DFT results

| Formula | Space group | Functional | Result |
|---|---|---|---|
| Al₅RhNi₄ | P4/mmm | r²SCAN | elastic constant C11 260 GPa; elastic constant C12 139 GPa; elastic constant C13 156 GPa; elastic constant C33 238 GPa; elastic constant C44 132 GPa; elastic constant C66 130 GPa |
| Cr₂MnBaO₈ | P3̄m1 | r2SCAN+U | depth of the other spin channel's band edge below the valence band maximum 1.10 eV; energy of the other spin channel's band edge above the conduction band minimum 0.02 eV |
| CuRhBaSb₂ | P4/nmm | r²SCAN | density of electronic states at εF 0.59 per eV per atom |
| BiAg₂Y₅ | I4/mcm | r²SCAN | imaginary part of the dielectric constant due to interband transitions at 0.5 eV 56; imaginary part of the dielectric constant due to interband transitions at 0.75 eV 50; imaginary part of the dielectric constant due to interband transitions at 1 eV 39; imaginary part of the dielectric constant due to interband transitions at 1.25 eV 25; imaginary part of the dielectric constant due to interband transitions at 1.5 eV 18; imaginary part of the dielectric constant due to interband transitions at 2 eV 11 |
| Co2Zn | Cmcm | r²SCAN | smallest cobalt–cobalt separation d_min 2.36 Å; first-neighbor distance r(Co–Zn) 2.47 Å |
| LaRhIn4 | Cmcm | r²SCAN | number of 5s electrons per indium atom in filled states 1.1; occupied In 5s band center relative to the Fermi level -5.59 eV; number of 5p electrons per indium atom in filled states 1.9; occupied In 5p band center relative to the Fermi level -2.91 eV |
| Li2BaP2O7 | C2/c | r²SCAN | electron DOS effective mass 0.53 m₀; 300 K effective density of conduction-band states NC 9.7e+18 per cm³; gap to the next-higher conduction band 0.48 eV; mh* 7.4 m₀; mdh* 9.8 m₀; valence-band effective DOS at 300 K 7.7e+20 per cm³ |
| C₁₅H₁₅FN₄O₂S₂ | P1̄ | r2SCAN+rVV10 | hole effective mass at 19° from [11̄1̄] 40 m₀ |